{"formula": "Re3Ni", "sg": "Pm-3m", "case": "element: Ni", "xc": "PBEsol, harmonic", "root-mean-square displacement of Ni along one axis at 298 K by PBEsol [Å]": 0.059}